DFT results

Q: What does PBEsol give for HgCdMgTe₃ (Cm)?
A: The formation energy is -0.4 eV/atom.

Q: What does HSE06 give for quaternary Heusler MnCoNiSn (F-43m)?
A: The formation energy is -0.4 eV/atom.